Calculated properties

Crystal  Case  Theory  Remark  Result
Ni substituting for Ru at the coincidence interface of RuAl(110) with Ta-terminated WC-type TaN(0001)  one solute atom per 1.51 nm², matched at 6:10 surface cells, rotated by 24.7°, TaN strained by 1.6% and -0.5%  GGA-PBEsol  not checked against measurements; an idealized interface, with no sites tried inside the TaN  segregation energy at the most stable site, relative to a substitutional site in bulk RuAl (negative = favorable segregation) 0.00 eV
RuAl(110)/O-terminated α-quartz SiO2(0001) coincidence interface with Cu substituted on Ru sites  substituting on the most open Ru site, one solute atom per 1.26 nm², matched at 10:6 surface cells, rotated by 0°, SiO2 strained by 1.1% and -1%  r2SCAN meta-GGA  not checked against measurements; an idealized interface, with no sites tried inside the SiO2; the partner has distorted; may not be fully relaxed; the host has moments that may be an artifact; the interface was relaxed in a higher electronic state  bulk-to-segregation-site energy difference for the solute, substitutional in bulk RuAl as reference (negative = exothermic segregation) -0.96 eV